Simulation summary

formula  case  method  remark  core-level Ru 3d5/2 binding energy (from the Fermi level, calibrated to one measured line) [eV]  core-level Ru 3d5/2 binding-energy shift (relative to the substrate's own line) [eV]
(2×2)-O/Ru(0001) (0.25 ML, hcp hollow)  surface Ru atom (bonded to O and 9 Ru, and to Mo of the adsorbate; 1.2 Å below the adsorbate-free surface's top heavy atom; one of 3 alike) beside reacted MoCl5 (split into Cl4Mo (on Ru) and Cl (on Ru)), surface concentration Γ = 0.99 nm⁻²  RPBE ΔSCF on r²SCAN+rVV10 geometries  its lab check passed, but had no case like this; other products may be lower  280.11  0.11